Calculated properties

compound, space group, system, functional, remark, result, expt.
AlGa(10-10) slab, #166, 10.1 Å film, rSCAN, doubtful: it includes the strain energy of another functional's geometry, γ_surf 0.6 J m⁻², -
Sr3Ba, #225, -, r2SCAN, -, a-axis lattice constant 9.748 angstrom, -
diamond cubic Si, Fd-3m, -, GFN1-xTB (tight binding), -, "aggregate compressional wave velocity VP 8.308 km/s; speed of sound (shear waves, polycrystal) 4.697 km/s; elastic-constant Debye temperature TD 555.2 K", "longitudinal speed of sound = 8430 m/s, transverse speed of sound = 5.845 km/s (diamond, 298 K), Debye temperature = 645 K (cubic, single crystal)"
Hf3SiO8, Cmmm, "(100) surface, 9.9 Å film", PBE0@PBE, -, electron affinity χ 3.6 eV, -